First-principles data

According to r2SCAN+rVV10, Au3Sr (space group Pnma) has an equilibrium crystal shape (ECS) elongation of 1.08, an equilibrium crystal shape (ECS) flatness of 1.01, a proportion of the equilibrium particle surface occupied by the dominant facet type of 25 %, an average surface energy of the equilibrium crystal shape of 0.952 J m-2, an E_form (5 nm NP) of -0.407 eV/atom and a sphericity Ψ of the equilibrium particle shape of 0.96.
At the r2SCAN+rVV10 level, InNaTe2 (space group I4/mcm) shows an equilibrium crystal shape (ECS) elongation of 2.26, an equilibrium crystal shape (ECS) flatness of 1, a proportion of the equilibrium particle surface occupied by the dominant facet type of 35 %, an average surface energy of the equilibrium crystal shape of 0.324 J m-2, an E_form (5 nm NP) of -0.644 eV/atom and a sphericity Ψ of the equilibrium particle shape of 0.88.